formula, space group, functional, bulk modulus [GPa]
orthorhombic TiRhIrPt, #47, DFT (r2SCAN), 281
tetragonal HfMn3Pt12, #123, DFT (r2SCAN), 231
orthorhombic CaAg2Bi2, #63, r2SCAN+rVV10, 49
triclinic C16H16N2O10Zn, #1, r2SCAN+rVV10, 26
tetragonal HfFeCoSi2, #119, DFT (r2SCAN), 206
Zr9Ir7In14, Fm-3m, DFT (r2SCAN), 116
trigonal Ti3VGa2N2, #156, DFT (r2SCAN), 170
tetragonal NdNi2P2, #139, DFT (r2SCAN), 139
cubic Laves phase HfCr2, -, DFT (r2SCAN), 63
tetragonal Ho2Au2Sn, #136, DFT (r2SCAN), 90
triclinic Cu2RhTeO6, #2, DFT (r2SCAN), 112
tetragonal BaIrGa, #129, r2SCAN+rVV10, 34
hexagonal Nb4CuInC2, #187, DFT (r2SCAN), 182
monoclinic Co2PS3, #4, DFT (r2SCAN), 135
tetragonal CaPdAuGa2, #129, DFT (r2SCAN), 88
tetragonal ScNb2Rh9, #123, DFT (r2SCAN), 244
monoclinic La2ScAlO6, #14, DFT (r2SCAN), 178
triclinic C7H8N2O3S, #2, r2SCAN+rVV10, 17
NiPt2Si4, R-3m, DFT (r2SCAN), 176
cubic Hf2FeIr, #225, DFT (r2SCAN), 187
monoclinic SrCoGe2O6, #15, r2SCAN+U, 109
tetragonal Ca2AgIn8, #123, DFT (r2SCAN), 46
tetragonal Sr2Cu3O4Cl2, #139, DFT (r2SCAN), 64
tetragonal Sc5CuZn4, #123, DFT (r2SCAN), 85